formula	space group	case	theory	remark	result
LiCa₂FeN₂	No. 136	-	r2SCAN meta-GGA	without LO-TO splitting	highest optical phonon frequency at Γ 713 cm^-1
Li₂TaN₂F	No. 164	-	HSE06 hybrid DFT	-	calculated smallest direct gap 3.02 eV
Fe₇Co	No. 229	-	r2SCAN meta-GGA	-	ratio of the second-largest to the largest principal plasma energy 1; solar absorption efficiency of a flat surface 39 %; visible light transmittance of a film 10 nm thick 24 %; localized surface plasmon resonance quality factor −ε_1/ε_2 at 633 nm 0.03; R at 633 nm 53 %; reflectance difference between polarizations at 633 nm 0 points
Sb2TeBr	R-3m	-	HSEsol	-	ΔH_f -0.25 eV atom⁻¹
La₃GaO	No. 221	-	r²SCAN+rVV10, from the optical spectrum	-	free-carrier plasma frequency ω_p 4.02 eV
MgAgBi	No. 216	-	r²SCAN+rVV10	without scattering by electrons; metallic, and in good metals electrons carry most of the heat; the lattice part leaves out scattering by electrons, so may be too high	κ_L along a at 300 K (BTE, r2SCAN) 2.91 W/(m K); lattice thermal cond. κ_latt ∥ b (T = 300 K, r2SCAN, Boltzmann eq.) 2.91 W/(m K); r2SCAN BTE lattice thermal conductivity along c at 300 K 2.91 W/(m K); isotopically pure average lattice thermal conductivity at 300 K (r2SCAN, BTE) 2.92 W/(m K); maximum directional lattice thermal conductivity at 300 K from the Boltzmann transport equation with r2SCAN 2.91 W/(m K)
PbCu2O2	C2/c	temperature: 600, bands: hse06, carriers: holes, doping: 19	AMSET without the carriers' screening of phonons (r²SCAN's bands fitted to HSE06's, with spin-orbit coupling)	-	hole mobility at 600 K (AMSET) 1 cm²/(V s); hole mobility μ_h at 600 K along the second-highest-mobility axis (AMSET) 1 cm²/(V s); relative contribution of polar optical phonons to hole scattering in the pure crystal at 600 K 95 %; inverse hole lifetime due to polar phonons in the impurity-free crystal at 600 K 479.9 per ps; μ_p from AMSET at 600 K and 10¹⁹ holes/cm³ 1 cm²/(V s); p-type conductivity at p = 10¹⁹ cm⁻³ and 600 K (AMSET) 2 S/cm
SrCuV₂O₇	No. 62	-	r²SCAN+U	the magnetic order is undecided	magnetic moment per atom 0.09 μB/atom